Calculated properties

r2SCAN+rVV10 predicts that Ta8CoSi3 [P4/mcc, tetragonal] (partner: Cu(111)) has a work of adhesion to Cu(111) by r2SCAN+rVV10 of 4.60 J/m² and a wetting ratio with Cu(111) by r2SCAN+rVV10 of 1.23.
r2SCAN+rVV10 gives Zr3Ta2SiB8 [P-6m2, hexagonal] (partner: Cu(111)) a work of adhesion to Cu(111) by r2SCAN+rVV10 of 4.49 J/m².
r2SCAN+rVV10 predicts that Ti2Si [P6222] (partner: Cu(111)) has a work of adhesion to Cu(111) by r2SCAN+rVV10 of 3.94 J/m² and a wetting ratio with Cu(111) by r2SCAN+rVV10 of 1.06.
r2SCAN+rVV10 predicts that Hf2AlN MAX phase (partner: Cu(111)) has a work of adhesion to Cu(111) by r2SCAN+rVV10 of 2.34 J/m², a wetting ratio with Cu(111) by r2SCAN+rVV10 of 0.63 and an energy of the interface with Cu(111) by r2SCAN+rVV10 of 1.51 J/m².
r2SCAN+rVV10 predicts that HfMoB2 [Amm2, orthorhombic] (partner: Cu(111)) has a work of adhesion to Cu(111) by r2SCAN+rVV10 of 3.73 J/m² and a wetting ratio with Cu(111) by r2SCAN+rVV10 of 1.00.
r2SCAN+rVV10 predicts that Hf3Ta2C4 [P-3m1, trigonal] (partner: Cu(111), face: (0 0 1)) has a work of adhesion to Cu(111) by r2SCAN+rVV10 of 4.55 J/m².
r2SCAN+rVV10 gives Ta3CN2 [P-62m, hexagonal] (partner: Cu(111), face: (0 0 1)) a work of adhesion to Cu(111) by r2SCAN+rVV10 of 4.61 J/m² and a wetting ratio with Cu(111) by r2SCAN+rVV10 of 1.24.
r2SCAN+rVV10 gives Hf5ZnB8 [R-3m, rhombohedral] (partner: Cu(111)) a work of adhesion to Cu(111) by r2SCAN+rVV10 of 4.33 J/m² and a wetting ratio with Cu(111) by r2SCAN+rVV10 of 1.16.
r2SCAN+rVV10 gives IrPtBe4 [F222, orthorhombic] (partner: Cu(111)) a work of adhesion to Cu(111) by r2SCAN+rVV10 of 4.05 J/m².
r2SCAN+rVV10 predicts that ordered TiGe0.25Si0.75 [P21/m, monoclinic] has a work of adhesion to Cu(111) by r2SCAN+rVV10 of 2.77 J/m², an energy of the interface with Cu(111) by r2SCAN+rVV10 of 0.78 J/m² and a wetting ratio with Cu(111) by r2SCAN+rVV10 of 0.74.
r2SCAN+rVV10 gives Ti2Ge [I4/mcm] (partner: Cu(111)) a work of adhesion to Cu(111) by r2SCAN+rVV10 of 3.09 J/m², a wetting ratio with Cu(111) by r2SCAN+rVV10 of 0.83 and an energy of the interface with Cu(111) by r2SCAN+rVV10 of 0.97 J/m².
r2SCAN+rVV10 predicts that PrIr4Ga [P-6m2, hexagonal] (partner: Cu(111)) has a work of adhesion to Cu(111) by r2SCAN+rVV10 of 3.04 J/m² and a wetting ratio with Cu(111) by r2SCAN+rVV10 of 0.82.